Computed values

At the r²SCAN+rVV10 level, CrMo₂CN₂ (P-6m2) shows a volume of 9 Å³ per atom.